compound  system  functional  remark  result
uncoated AlN(10-10) substrate  ordered monolayer of the phosphonic acid C12H11O3P (R-PO(OH)2 → RPO3H* + H*, R = biphenyl-4-yl, H* on a surface anion)  optB88-vdW on rev-vdW-DF2 geometries  not checked against measurements; a small difference, which magnifies errors; at one density or more, protons moved, so the layer isn't quite the equation's product  incremental reaction energy per added molecule (2.59 → 3.24 nm⁻², negative if exothermic) -8.5 eV
HfO2(001) (monoclinic, clean surface)  ordered monolayer of the alcohol C10H5F17O (R-OH → RO* + H*, R = 1H,1H,2H,2H-perfluorodecyl, H* on a surface anion)  BEEF-vdW on rev-vdW-DF2 geometries  not checked against measurements; the surface may rebuild to a lower form; a small difference, which magnifies errors  incremental reaction energy per added molecule (2.53 → 3.79 nm⁻², negative if exothermic) -2.1 eV
clean Al(111)  ordered monolayer of the thiol C11H24S (R-SH → RS* + ½ H2, R = undecyl)  rev-vdW-DF2  not checked against measurements; a thicker slab binds a little more weakly; a small difference, which magnifies errors  incremental reaction energy per added molecule (3.63 → 4.15 nm⁻², negative if exothermic) -1.7 eV; incremental reaction energy per added molecule (4.15 → 4.84 nm⁻², negative if exothermic) -1.6 eV
uncoated TiC(100) substrate  ordered monolayer of the amine C12H27N (R-NH2 → RNH2*, R = dodecyl)  rev-vdW-DF2  not checked against measurements; a small difference, which magnifies errors  incremental reaction energy per added molecule (3.57 → 4.29 nm⁻², negative if exothermic) -1.4 eV; incremental reaction energy per added molecule (4.29 → 5.36 nm⁻², negative if exothermic) -1.5 eV
clean rutile SnO2(110)  ordered monolayer of the phosphonic acid C8H19O3P (R-PO(OH)2 → RPO3H* + H*, R = octyl, H* on a surface anion)  optB88-vdW on rev-vdW-DF2 geometries  not checked against measurements; sensitive to the slab's thickness; a small difference, which magnifies errors; at one density or more, not every molecule is bonded to the surface; at one density or more, a proton has passed between the heads, so the equation gives their average form  incremental reaction energy per added molecule (3.11 → 4.66 nm⁻², negative if exothermic) -2.1 eV
clean Ni(111)  ordered monolayer of the phosphonic acid C7H9O3P (R-PO(OH)2 → RPO3H* + ½ H2, R = benzyl)  BEEF-vdW on rev-vdW-DF2 geometries  not checked against measurements; a small difference, which magnifies errors  incremental reaction energy per added molecule (3.21 → 3.85 nm⁻², negative if exothermic) -0.3 eV; incremental reaction energy per added molecule (3.85 → 4.81 nm⁻², negative if exothermic) -1.0 eV
uncoated TiN(100) substrate  ordered monolayer of the thiol C6H5F9S (R-SH → RS* + ½ H2, R = 1H,1H,2H,2H-perfluorohexyl)  rev-vdW-DF2  not checked against measurements; a small difference, which magnifies errors  incremental reaction energy per added molecule (2.80 → 3.20 nm⁻², negative if exothermic) -1.5 eV; incremental reaction energy per added molecule (3.20 → 3.74 nm⁻², negative if exothermic) -1.3 eV
bare rutile TiO2(110)  ordered monolayer of the carboxylic acid C12H22O2 (R-COOH → RCOO* + H*, R = undec-10-enyl, H* on a surface anion)  r²SCAN+rVV10 on rev-vdW-DF2 geometries  not checked against measurements; sensitive to the slab's thickness; a small difference, which magnifies errors; at one density or more, not every molecule is bonded to the surface; at one density or more, protons moved, so the layer isn't quite the equation's product  incremental reaction energy per added molecule (3.49 → 5.23 nm⁻², negative if exothermic) -1.6 eV
clean Ru(10-10)  ordered monolayer of the phosphonic acid C8H19O3P (R-PO(OH)2 → RPO3H* + ½ H2, R = octyl)  optB88-vdW on rev-vdW-DF2 geometries  not checked against measurements; a small difference, which magnifies errors  incremental reaction energy per added molecule (3.49 → 4.36 nm⁻², negative if exothermic) -3.7 eV
bare θ-TaN(0001), ending in Ta  ordered monolayer of the phosphonic acid C12H27O3P (R-PO(OH)2 → RPO3H* + ½ H2, R = dodecyl)  BEEF-vdW on rev-vdW-DF2 geometries  not checked against measurements; the uncoated surface has a lower, rebuilt form; a small difference, which magnifies errors; at one density or more, a head's P has sunk onto the metal, so it's no plain phosphonate; at one density or more, a packing with broken molecules is lower, so the layer may not last; at one density or more, a proton has passed between the heads, so the equation gives their average form; at one density or more, a packing that reacted further is lower, so the layer may not last  incremental reaction energy per added molecule (3.36 → 3.84 nm⁻², negative if exothermic) -5.0 eV
bare monoclinic ZrO2(001)  ordered monolayer of the thiol C4H10S (R-SH → RS* + H*, R = butyl, H* on a surface anion)  optB88-vdW on rev-vdW-DF2 geometries  not checked against measurements; the surface may rebuild to a lower form; a small difference, which magnifies errors  incremental reaction energy per added molecule (2.48 → 3.73 nm⁻², negative if exothermic) -1.5 eV
clean Mo(110)  ordered monolayer of C6H6O (R-OH → RO* + ½ H2, R = phenyl)  BEEF-vdW on rev-vdW-DF2 geometries  not checked against measurements; a small difference, which magnifies errors; at one density or more, a ring has leant over, and binds through its carbons  incremental reaction energy per added molecule (3.58 → 4.09 nm⁻², negative if exothermic) -2.6 eV; incremental reaction energy per added molecule (4.09 → 4.77 nm⁻², negative if exothermic) -2.7 eV